Simulation summary

Q: What does GFN1-xTB (tight binding) give for B2NP (#25) (at a pressure of 1.5 GPa)?
A: The computed smallest direct gap is 1.359 eV.

Q: What does HSE06@PBE give for antifluorite disodium selenide (#225)?
A: The computed band gap is 3.0 eV.

Task: estimate the DFT (PBE) result for Ni2OTe (#156) (keeping the Mn2OTe lattice).
Answer: mean distance to the nearest neighbour 2.084 Å and mean distance from the Ni site to its first shell of neighbours 2.036 Å

Task: estimate the revTPSS result for ordered LuSb0.75P0.25 (#221).
Answer: volume 26 Å³ per atom

Task: estimate the DFT (PBE) result for HfZr4WN6 (Pm).
Answer: density of states within about 0.4 eV of the Fermi level 0.341 states/eV per atom

Q: What does DFT (PBE) give for BaPbAl4Te8 (P422) (+3% biaxial strain in the (001) plane)?
A: The strain normal to the (001) plane is -1.282 %.

Q: What does GFN1-xTB (tight binding) give for ordered Ge0.2Sn0.8 (#166) (-1.2% [010] uniaxial strain)?
A: The volume is 32 Å³ per atom.

Task: estimate the DFT (PBEsol) result for Ga5AlP3As3 (#8) (+2% [100] uniaxial strain).
Answer: hole mass (harmonic mean over directions) 0.159 m_e, energy relative to the unstrained cell 2.446 meV/atom and uniaxial stress, positive in tension 1.863 GPa

Task: estimate the PET-MAD-S 1.6 (machine-learned potential) result for ordered MgSe0.4Te0.6 (#166).
Answer: lowest optical phonon at the zone centre (negative if imaginary) 47.22 cm⁻¹

Q: What does PBE+D3(BJ) give for Ta2W2Se7Te (#1) (+1.6% [001] uniaxial strain) (remark: doubtful: it relaxed to a cell whose proportions differ from the given one's by over 8%)?
A: The volume is 21 Å³ per atom.

Task: estimate the MACE-MPA-0+D3(BJ) (machine-learned potential) result for TiSnS4 (#156) ((0001) biaxial strain, ε = +2%).
Answer: energy relative to the unstrained cell 8.251 meV/atom and mean in-plane stress, positive in tension 3.089 GPa

Q: What does DFT (PBEsol) give for Na3LiZn2S4 (Imm2) (at 10 GPa)?
A: The volume is 16 Å³ per atom.

Task: estimate the Tersoff (force field) result for ordered Ge0.3Si0.7 (#44) (at a pressure of 2 GPa).
Answer: volume 20 Å³ per atom

Q: What does DFT (r2SCAN) give for PtPd3Ge2Si2 (Pm) (+2.25% shear strain between [010] and [001])?
A: The mean distance to the nearest neighbour is 2.445 Å, the shortest distance from Si to its first shell of neighbours is 2.406 Å and the longest distance from Si to its first shell of neighbours is 2.950 Å.

Q: What does DFT (PBE) give for YScGa2N4 (#8) (at a pressure of 6 GPa)?
A: The volume is 11 Å³ per atom.

Q: What does MACE-MPA-0 (machine-learned potential) give for HgCdSeTe (#160)?
A: The energy of formation is -0.2 eV per atom.

Q: What does MACE-MPA-0 (machine-learned potential) give for Zr3Sn3N8 (#146)?
A: The lowest optical phonon at the zone centre (negative if imaginary) is 64.59 cm⁻¹.

Q: What does PBE+D3(BJ) give for ordered W0.5Mo0.5O2 (#8) (at a pressure of 1.5 GPa) (remark: without LO-TO splitting)?
A: The top optical phonon is 716 cm⁻¹.

Q: What does PET-OMAD-S (machine-learned potential) give for Ga4C3 (#166)?
A: The elastic constant C44 is 81.94 GPa, the Poisson's ratio (Hill average) is 0.236, the longitudinal speed of sound in a polycrystal is 6.541 km/s, the transverse speed of sound in a polycrystal is 3.846 km/s and the elastic Debye temperature is 549.0 K.

Q: What does DFT (PBE) give for Ba3ZnP2O (P4/mmm)?
A: The lowest optical phonon at the zone centre (negative if imaginary) is -118.7 cm⁻¹.

Task: estimate the GFN1-xTB (tight binding) result for ordered AlP0.2As0.8 (#160).
Answer: volume 22 Å³ per atom

Task: estimate the DFT-LDA result for InScZnO4 (#160) (keeping the InGaZnO4 lattice).
Answer: mean electron mass 0.28 electron masses

Task: estimate the PET-OMat-S (machine-learned potential) result for PtCu (#123) (at a pressure of 3 GPa).
Answer: lowest optical phonon at the zone centre (negative if imaginary) 163.6 cm⁻¹

Task: estimate the rSCAN result for ZrTi3S8 (P-4m2).
Answer: density of states within about 0.4 eV of the Fermi level 0.141 states/eV per atom